Simulation summary

DFT (LDA) predicts that Be3SeS2 (C2/m, no. 12) has a ΔHf of -0.9 eV/atom.
DFT-PBEsol gives a (10-10)-oriented surface of FrRb2Br3 (P-3m1, no. 164) (17.1 Å film) an ionization energy of 4.8 eV.
DFT-PBEsol predicts that a (10-10)-oriented surface of Mg3La3AuIn2 (P-62m, no. 189) (19.9 Å film) has a WF of 3.0 eV.
rev-vdW-DF2 predicts that Pb substituting for Bi in Ti4MoBi (C2/m) (1 in 6) (remark: doubtful: it includes the strain energy of another functional's geometry) has a ΔE_sub of 0.1 eV.
vdW-DF-C09 gives InGaB2As2P2 (P1, no. 1) (remark: doubtful: it includes the strain energy of another functional's geometry) an alloy formation enthalpy from the Cm parent compounds InGaB2As4 and InGaB2P4 of 14.51 meV per atom.
DFT-HSE06 predicts that Cs2Na4CuAgO4 (Cmmm, no. 65) has an average distance from Ag to its 2 nearest neighbors of 2.012 angstrom.
DFT-PBEsol predicts that a (010)-cut slab of Au2Ag6Sb (about 13 Å thick (on the ordered crystal's own axes)) has a WF of 4.3 eV.
DFT-r2SCAN predicts that TiPd3 (I4/mmm, no. 139) has an electronic density of states near the Fermi level (within about 0.4 eV) of 0.573 states/eV per atom.
PET-MAD-S 1.6 (machine-learned potential) gives Zn substituting for Au (site 3 of 4) in PdAu9Ag2 (P4/mmm) (1 in 36) a ΔE_sub of -0.4 eV.
DD-RSH-CAM gives a neutral Se vacancy in Cd2GeSe4 (I-42m) (35-atom cell) a calculated width of the largest electronic gap close to EF of 2.686 eV and a calculated energy gap between occupied and unoccupied states of 2.686 eV.
DFT-PBEsol predicts that P_Te (site 1 of 4) in Cd4ZnSTe4 (R3m, no. 160) (1 in 16) (remark: doubtful) has a net magnetic moment of the simulation cell (spin only) of 0.486 Bohr magnetons and a largest single-site spin moment (m_max) of 0.055 Bohr magnetons.
MACE-MPA-0 (machine-learned potential) gives K4Ag2Au2SeS3 (Imm2, no. 44) a speed of sound (shear waves, polycrystal) of 1.776 km s⁻¹ and a θD^el of 197.2 K.
DFT-PBEsol predicts that Li_Zn (site 1 of 3) in MgLa2Zn4Si3 (C222, no. 21) (1 in 12) has a ΔE_sub of -0.5 eV.
PBEsol+DMFT gives a (001)-oriented surface of Co2PdNi2 (I4/mmm, no. 139) (8.8 Å film) a calculated band-gap energy of 0.0 eV.
DFT (LDA) predicts that Br_Te in HfTe4 (C2/c, no. 15) (1 in 24) has an electronic density of states near the Fermi level (within about 0.4 eV) of 0.285 states/eV per atom.
SevenNet-0 (machine-learned potential) gives a neutral Mg vacancy in BaMgZn2Al2 (P-3m1) (24-atom cell, from the pure elements) an E_f of 0.9 eV.